Calculated properties

Within PBEsol on HSE06 geometries, interstitial P in zinc-blende GaP [F-43m] (charge 0, spin 1/2, about Cs symmetry, nucleus: P with 1 P at 2.10 Å and 3 Ga at 2.31 to 2.41 Å, 2.1 Å from the atom with the most spin) (remark: the isotropic part lacks core polarization; in a test radical the isotropic part was over 25% off the all-electron value) is found to have an isotropic ³¹P hyperfine coupling constant of 13.2 MHz and a ³¹P anisotropic hyperfine coupling constant b (A∥ = a + 2b) of 49.3 MHz.